Simulation summary

NaMgGa(SO4)3 in R3c
functional: DFT (r2SCAN)
calculated energy band gap: 4.6 eV

Ni7Pd3 in C2/m
functional: hybrid DFT (HSE06)
calculated energy band gap: 0.0 eV